Simulation summary

We ran r2SCAN on Sc$_{4}$SiS$_{4}$ in Cc, #9 (in the unit cell of In$_{4}$SiS$_{4}$) (remark: doubtful: a control may not isolate what it is meant to, or may not be quite as described) and found that its calculated VBM–CBM gap is 0.5 eV.